Sc₅Au₂Si₂ in Cmce, no. 64
functional: r²SCAN
R(450 nm): 42 %
R(550 nm): 48 %
R(633 nm): 51 %
R(650 nm): 50 %

palladium ditelluride (PdTe₂) in Cmce, no. 64
functional: HSE
computed E_gap with SO coupling: 0.00 eV
experiment: PdTe2 (C6, P-3m1): band gap = 0 eV (a metal, no gap)

Sc₄Sb₂PSe in P2/m, no. 10
functional: r²SCAN
R(450 nm): 42 %
R(550 nm): 37 %
R(633 nm): 36 %
R(650 nm): 37 %

Ca₂InSn₂ in P4/mbm, no. 127, 119Sn Mössbauer spectroscopy
functional: r²SCAN
δIS (Sn, rel. to CaSnO₃ or SnO₂): 2.10 mm/s
Sn Mössbauer ΔEQ: 1.98 mm/s
principal component of the electric field gradient at the tin site: -23.8 ×10²¹ V/m²
EFG asymmetry parameter η at the Sn site: 0.10

CsPH in P1
functional: HSE
computed minimum direct energy gap: 2.87 eV
computed E_gap with SO coupling: 2.70 eV

C₉H₁₀HoN₃O₉ in P1̄, no. 2
functional: r²SCAN+rVV10
me*: 9.20 m₀

CaSbTe₂ in P4/mmm, no. 123
functional: r²SCAN+rVV10
unscreened Drude plasma energy: 7.03 eV
minimum unscreened plasma energy over polarizations: 6.76 eV
lowest plasmon excitation energy: 14.71 eV
plasmonic figure of merit −ε′/ε″ at 633 nm: 0.79
total solar absorptance of an opaque surface: 26 %
daylight transmittance of a 10 nm film: 54 %

strontium gallate (SrGa₂O₄) in Ama2, no. 40
functional: r²SCAN
mass per unit volume: 4.71 g/cm3

Sn₄OSe₃ in Pmn2₁, no. 31
functional: r²SCAN+rVV10
Se 4p orbital occupancy per atom: 4.5
Se 4p-band center vs. VBM (occupied states): -2.98 eV

Ca₂Ni₅Zn₁₂ in R3̄m, no. 166
functional: r²SCAN
density of states at the Fermi energy: 0.47 per eV per atom

UCdBi₂ in P4/mmm, no. 123
functional: r²SCAN+rVV10
V/N: 27.1 Å3/atom

Sr2CaAuN in P4/mmm
functional: r²SCAN+rVV10
average imaginary part of the interband relative permittivity (800–2500 nm): 15